{"formula": "Ge(110)/YGe interface", "xc": "DFT-r2SCAN", "interfacial energy [J/m²]": 0.744}